(001)-oriented CrB-type NiB surface, 8.9 Å film / PBE / mean density of states in a window of roughly ±0.2 eV centred on E$_{F}$ 0.288 states/eV per atom
ordered W$_{0.5}$Mo$_{0.5}$ [Imma] / r²SCAN / mean density of states in a window of roughly ±0.2 eV centred on E$_{F}$ 0.473 states/eV per atom / mean carrier speed at the Fermi energy 7.550 10⁵ m/s
Al2Cu [C2/m], (100) surface, 4.0 Å film / LDA / mean density of states in a window of roughly ±0.2 eV centred on E$_{F}$ 0.441 states/eV per atom
CrB-type CaSi [Cmcm] / PW91 / mean density of states in a window of roughly ±0.2 eV centred on E$_{F}$ 0.449 states/eV per atom
NiSi, (010) film, about 10 Å thick, with Pt for the outermost Ni / PBE / mean density of states in a window of roughly ±0.2 eV centred on E$_{F}$ 0.282 states/eV per atom
AlB2-type VB$_{2}$ / PBEsol / mean density of states in a window of roughly ±0.2 eV centred on E$_{F}$ 0.412 states/eV per atom / mean carrier speed at the Fermi energy 4.842 10⁵ m/s
(0001)-oriented covellite CuS surface, 21.6 Å film / PBE / mean density of states in a window of roughly ±0.2 eV centred on E$_{F}$ 0.250 states/eV per atom
(001)-oriented AuAl surface [Pnma], 6.3 Å film / WC / mean density of states in a window of roughly ±0.2 eV centred on E$_{F}$ 0.334 states/eV per atom
CsCl-type AuMg / optB86b-vdW / mean density of states in a window of roughly ±0.2 eV centred on E$_{F}$ 0.280 states/eV per atom / mean carrier speed at the Fermi energy 13.49 10⁵ m/s
(11$\bar{2}$0)-oriented WC-type TaC surface, 9.1 Å film / PBE / mean density of states in a window of roughly ±0.2 eV centred on E$_{F}$ 0.550 states/eV per atom
TaN, (11-20) film, about 7 Å thick / revPBE / mean density of states in a window of roughly ±0.2 eV centred on E$_{F}$ 0.538 states/eV per atom
(001)-oriented Ni$_{3}$Al$_{4}$ surface [C2/m], 13.6 Å film / PBEsol (remark: doubtful) / mean density of states in a window of roughly ±0.2 eV centred on E$_{F}$ 0.503 states/eV per atom
SrCo2As2 [I4/mmm] / PBE / mean density of states in a window of roughly ±0.2 eV centred on E$_{F}$ 0.998 states/eV per atom
(11$\bar{2}$0)-oriented ZrVC$_{2}$ surface [R$\bar{3}$m], 6.2 Å film / LDA / mean density of states in a window of roughly ±0.2 eV centred on E$_{F}$ 0.437 states/eV per atom
TiPtSi$_{2}$ [Pmn2$_{1}$] / PBE+rVV10L / mean density of states in a window of roughly ±0.2 eV centred on E$_{F}$ 0.352 states/eV per atom
(10$\bar{1}$0)-oriented Nb$_{2}$AlC MAX phase surface, 8.0 Å film / r²SCAN / mean density of states in a window of roughly ±0.2 eV centred on E$_{F}$ 0.595 states/eV per atom
(010)-oriented AgCu$_{4}$Al$_{5}$ surface [Cm], 8.2 Å film / PBEsol+D3(BJ) / mean density of states in a window of roughly ±0.2 eV centred on E$_{F}$ 0.335 states/eV per atom
TiWGe [P$\bar{6}$2m] / r²SCAN / mean density of states in a window of roughly ±0.2 eV centred on E$_{F}$ 0.776 states/eV per atom
AuO2 [I41/amd], (001) surface, 11.8 Å film / r²SCAN / mean density of states in a window of roughly ±0.2 eV centred on E$_{F}$ 0.703 states/eV per atom
W [Im$\bar{3}$m] / r2SCAN+rVV10 / mean density of states in a window of roughly ±0.2 eV centred on E$_{F}$ 0.389 states/eV per atom / mean carrier speed at the Fermi energy 8.652 10⁵ m/s
RuNiAl2 [P4/mmm], (110) surface, 10.5 Å film / r²SCAN / mean density of states in a window of roughly ±0.2 eV centred on E$_{F}$ 0.494 states/eV per atom
(100)-oriented TiTaGe$_{2}$Si$_{2}$ surface [C2], 6.4 Å film / PBE / mean density of states in a window of roughly ±0.2 eV centred on E$_{F}$ 0.532 states/eV per atom
V2HfTa2C5 [Imm2] / PBE / mean density of states in a window of roughly ±0.2 eV centred on E$_{F}$ 0.427 states/eV per atom
(110)-oriented NbRu$_{2}$Al surface [P4/mmm], 4.4 Å film / AM05 / mean density of states in a window of roughly ±0.2 eV centred on E$_{F}$ 1.004 states/eV per atom
(110)-oriented ordered NiGa$_{0.5}$Al$_{0.5}$ surface [Fm$\bar{3}$m], 8.1 Å film / r²SCAN / mean density of states in a window of roughly ±0.2 eV centred on E$_{F}$ 0.460 states/eV per atom
(10$\bar{1}$0)-oriented delta-AuSn surface, 3.8 Å film / PBE / mean density of states in a window of roughly ±0.2 eV centred on E$_{F}$ 0.680 states/eV per atom
(001)-oriented face-centered cubic Cu surface, 3.6 Å film / PBE / mean density of states in a window of roughly ±0.2 eV centred on E$_{F}$ 0.342 states/eV per atom
HfSTe [P3m1], sheet, 4 layers / PBE+D3(BJ) / mean density of states in a window of roughly ±0.2 eV centred on E$_{F}$ 0.221 states/eV per atom
SnCu, (10-10) film, about 11 Å thick, with Pt for the outermost Sn / PBE / mean density of states in a window of roughly ±0.2 eV centred on E$_{F}$ 0.356 states/eV per atom
NiAs-type PtBi / PBE (remark: doubtful) / mean density of states in a window of roughly ±0.2 eV centred on E$_{F}$ 0.474 states/eV per atom
NaFeAs [P4/nmm] / PBEsol / mean density of states in a window of roughly ±0.2 eV centred on E$_{F}$ 0.510 states/eV per atom
(001)-oriented C54 TiSi$_{2}$ surface [Fddd], 10.6 Å film / LDA / mean density of states in a window of roughly ±0.2 eV centred on E$_{F}$ 0.564 states/eV per atom